r2SCAN gives neutral antisite Se on the Cu sublattice (next to 1 Cu, 2 S, 2 Se and 2 Zr) in triclinic Cu<sub>2</sub>ZrSSeTe (No. 2) (24 atoms per supercell, pure elements as reference) a defect formation energy of 1.94 eV.
BEEF-vdW gives a neutral Ni-on-Ti antisite (9-fold site) in HfTi2Ni2Si3 (Pm) (32-atom cell, from the pure elements) (remark: doubtful: it includes the strain energy of another functional's geometry) a defect formation energy of 0.85 eV.
PBEsol predicts that a neutral Ga vacancy in Zr4IrGa (I422) (24-atom cell, from the pure elements) has a defect formation energy of 2.68 eV.
HSE06 predicts that a neutral Si vacancy in trigonal Zr<sub>3</sub>FeAl<sub>3</sub>Si<sub>2</sub> (No. 157) (27 atoms per supercell, pure elements as reference) (remark: doubtful: it includes the strain energy of another functional's geometry) has a defect formation energy of 2.54 eV.
r²SCAN+D4 gives a neutral In vacancy in monoclinic Ba<sub>2</sub>InTe<sub>4</sub> (No. 11) (28 atoms per supercell, pure elements as reference) (remark: doubtful: it includes the strain energy of another functional's geometry) a defect formation energy of 3.23 eV.
MACE-MPA-0 (machine-learned potential) gives a neutral Se vacancy (site 2 of 2) in MnCr2GeSe6 (R3) (30-atom cell, from the pure elements) a defect formation energy of 1.38 eV.
PET-OMat-S (machine-learned potential) gives a neutral Rb vacancy in Rb2TeN2 (C2/c) (30-atom cell, from the pure elements) a defect formation energy of 1.88 eV.
r²SCAN+SOC gives a neutral Ta vacancy in TiTaNbIr (F-43m) (32-atom cell, from the pure elements) a defect formation energy of 3.10 eV.